Calculated properties

Q: What does hybrid DFT (HSE06) give for Sc2In2S (R-3m, no. 166)?
A: The formation energy per atom is -1.00 eV per atom.